First-principles data

## Zr-Ir compound Zr$_5$Ir$_3$ [#193]
r²SCAN results
shear modulus: 51 GPa
Young's modulus: 138 GPa

## GaAl(PO4)2 [P3121]
r²SCAN results
shear modulus: 31 GPa
Young's modulus: 73 GPa

## hexagonal Mg$_2$Ni [#180]
r²SCAN results
shear modulus: 32 GPa
Young's modulus: 84 GPa

## potassium strontium chloride KSrCl$_3$ [#148]
r2SCAN+rVV10 results
shear modulus: 6 GPa
Young's modulus: 16 GPa

## Li-Rh compound LiRh [#187]
PBEsol results
shear modulus: 53 GPa
Young's modulus: 140 GPa

## BaB$_2$Se$_4$ [#66]
r2SCAN+rVV10 results
shear modulus: 19 GPa
Young's modulus: 50 GPa

## calcium mercury zinc telluride CaHgZn$_2$Te$_4$ [#121]
r2SCAN+rVV10 results
shear modulus: 9 GPa
Young's modulus: 25.8 GPa

## 3R-copper gallium oxide
r2SCAN+rVV10 results
shear modulus: 66 GPa
Young's modulus: 178 GPa

## Cu(H2PO2)2 [Pbca]
r2SCAN+rVV10 results
shear modulus: 12 GPa
Young's modulus: 32 GPa

## Sc3Ni6Ge2 [Im-3m]
r²SCAN results
shear modulus: 75 GPa
Young's modulus: 191 GPa

## Ba5Nb4O15 [P-3m1]
r²SCAN results
shear modulus: 63 GPa
Young's modulus: 161 GPa

## CrO(PO$_4$) [#62]
r2SCAN+U+rVV10 results
shear modulus: 38 GPa
Young's modulus: 91 GPa

## inverse perovskite lithium barium hydride
r²SCAN results
shear modulus: 41 GPa
Young's modulus: 91 GPa

## calcium silicide Ca$_5$Si$_3$ [#140]
r²SCAN results
shear modulus: 31.4 GPa
Young's modulus: 76 GPa

## cesium palladium hydride Cs$_2$PdH$_6$ [#225]
r²SCAN results
shear modulus: 5 GPa
Young's modulus: 14 GPa

## Pb2HfZrO6 [R3]
r²SCAN results
shear modulus: 59 GPa
Young's modulus: 145 GPa

## lithium nickel silicate (Li$_2$NiSiO$_4$) [#31]
r2SCAN+U results
shear modulus: 52 GPa
Young's modulus: 133 GPa

## Sc-Ni-Au compound Sc$_4$NiAu$_3$ [#123]
r²SCAN results
shear modulus: 40 GPa
Young's modulus: 108 GPa

## Sr$_2$(O$_2$)F$_2$ [#12]
r2SCAN+rVV10 results
shear modulus: 34 GPa
Young's modulus: 90 GPa

## calcium platinum oxide Ca$_4$PtO$_6$ [#167]
r²SCAN results
shear modulus: 56 GPa
Young's modulus: 146 GPa

## Pt-In-Al compound Pt$_5$In$_2$Al [#55]
r²SCAN results
shear modulus: 39.6 GPa
Young's modulus: 111 GPa

## white phosphorus [#2]
r2SCAN+rVV10 results
shear modulus: 5 GPa
Young's modulus: 12 GPa
experiment: P (white, I-43m): shear modulus 1.77 GPa, Young's modulus 4.61 GPa

## Mg$_2$ScSbO$_6$ [#146]
r²SCAN results
shear modulus: 99 GPa
Young's modulus: 248 GPa

## W-Rh compound WRh$_8$ [#139]
r²SCAN results
shear modulus: 161.4 GPa
Young's modulus: 408 GPa

## indium molybdenum selenide InMo$_3$Se$_3$ [#176]
r²SCAN results
shear modulus: 20 GPa
Young's modulus: 52 GPa

## C14 TiZn$_2$ [#194]
r²SCAN results
shear modulus: 79 GPa
Young's modulus: 194 GPa

## titanium tin oxide TiSnO$_4$ [#65]
r²SCAN results
shear modulus: 108.8 GPa
Young's modulus: 280 GPa

## Cu$_2$NiSiO$_5$ [#15]
r2SCAN+U results
shear modulus: 39 GPa
Young's modulus: 104 GPa

## MnIr [P-6m2]
r²SCAN results
shear modulus: 115 GPa
Young's modulus: 290 GPa

## Mn3Zn11 [Immm]
r²SCAN results
shear modulus: 52 GPa
Young's modulus: 131 GPa

## Hf-Ga compound Hf$_5$Ga$_3$ [#140]
r²SCAN results
shear modulus: 69 GPa
Young's modulus: 175 GPa

## Ba$_4$S$_3$Cl [#65]
r²SCAN results
shear modulus: 23 GPa
Young's modulus: 59 GPa